First-principles data

B2 CaCd in Pm-3m was studied in r²SCAN+rVV10, where its formation enthalpy equals -0.4 eV/atom.
Within r2SCAN meta-GGA, Zr3Ta2C5 in R-3m is found to have a ρ of 9.47 g/cm3, a ΔE vs. competing phases of 6 meV per atom, a crystal binding energy relative to isolated atoms of 8.02 eV/atom and a N(E_F) of 0.24 per eV per atom.
The (112) surface of Pr2Co2Al in Immm (no spin) was studied in DFT (PBEsol), where its surface energy per unit area equals 1.2 J m⁻².
Within r2SCAN meta-GGA, beta-plumbic oxide in P42/mnm, tetragonal (spin-restricted) is found to have a formation enthalpy of -1.0 eV/atom. Experiment gives PbO2 (plattnerite, P42/mnm) a formation enthalpy of -277.4 kJ/mol (298.15 K).